Simulation summary

PBEsol run on double perovskite Ba2CdTeO6, point defect Cd_Ba^×, 30-atom cell, chemical potentials of the pure elements (remark: doubtful: the cell's symmetry or starting geometry may have kept it from a lower structure) finished: formation energy = 6.25 eV